Simulation summary

| Compound | System | Method | Remark | Quadrupole interaction constant eQV_zz/h for zirconium-91 [MHz] |
|---|---|---|---|---|
| monoclinic ZrO2 | Cr replacing Zr, charge -1, spin 3/2, about C1 symmetry, nucleus: Zr with 7 O at 2.05 to 2.27 Å, 3.12 Å from the atom with the most spin | PBEsol on HSE06 geometries | not checked against measurements | -22.7 |